An In atom (bonded to 6 O at 2.08 to 2.30 Å) in amorphous In-Zn mixed oxide with a molar In-to-Zn ratio of 2:1 (undefected host, quenched structure no. 3) was studied in DFT-r2SCAN (remark: such values missed their lab check, which had only other elements; a learned potential made the glass), where its quadrupole coupling C_Q of ¹¹⁵In equals -167 MHz and its field-gradient asymmetry η equals 0.57. Within LAK on r2SCAN geometries, an In atom (with a share of the trapped electrons; neighbours O at 2.10, 2.18, 2.29, 2.35 and 2.39 Å; nearest metal In at 2.79 Å; 2.73 Å from the defect) at interstitial H (charge -1; as a hydroxyl; nearest metals Ga at 2.3 Å, Ga at 2.6 Å, In at 2.6 Å, Ga at 2.7 Å and In at 2.7 Å) in amorphous In-Ga mixed oxide with a molar In-to-Ga ratio of 1:1 (remark: such values missed their lab check, which had only other elements; a learned potential made the glass; metals trap two of the electrons, and in HSE06 such forms are almost never as stable as charge +1; includes a lasting rearrangement of the glass) is found to have a quadrupole coupling C_Q of ¹¹⁵In of -353 MHz and a field-gradient asymmetry η of 0.41. Within HSE06 on r2SCAN geometries, an In atom (bonded to 5 O at 2.04 to 2.22 Å) in amorphous In-Ga oxide (In:Ga = 3:1) (defect-free, quenched sample 5) (remark: such values missed their lab check, which had only other elements; a learned potential made the glass) is found to have a quadrupole coupling C_Q of ¹¹⁵In of 293 MHz. An In atom (bonded to 4 O and 1 H; to 6 O without the defect; 2.04 Å from the defect) at an O vacancy holding one H (charge +1; as H on metal; the missing O was bonded to 4 In; nearest metals In at 2.1 Å, In at 2.3 Å, In at 2.3 Å, In at 2.5 Å and In at 3.1 Å) in a-In–Ga–Zn–O with cation ratio In:Ga:Zn = 3:1:1 was studied in DFT-r2SCAN (remark: such values missed their lab check, which had only other elements; a learned potential made the glass), where its quadrupole coupling C_Q of ¹¹⁵In equals -159 MHz and its field-gradient asymmetry η equals 0.84.